Compound  System  Method  Remark  Core-level Ge 3d5/2 binding energy (from the vacuum level of the adsorbate-free surface, calibrated to one measured line) [eV]  Core-level Ge 3d5/2 binding-energy shift (relative to the substrate's own line) [eV]  Initial-state part of the Ge 3d5/2 shift (relative to the substrate's own line) [eV]  Final-state (screening) part of the Ge 3d5/2 shift (relative to the substrate's own line) [eV]
clean Ge(100)-p(2×2) surface with asymmetric dimers  surface Ge atom (bonded to 3 Ge, and to C of the adsorbate; 0.4 Å below the adsorbate-free surface's top heavy atom; one of 2 alike) beside the adsorbed product of the step AlMe2* → AlMe* + Me* (earlier: AlMe3 monomer dissociates at its bond to Me), θ = 0.78 nm⁻²  r2SCAN ΔSCF on r2SCAN+rVV10 geometries  its lab check passed, but had no case like this; a 3p hole stands in for the 3d one; the product may have lower forms  33.80  0.00  -0.17  0.17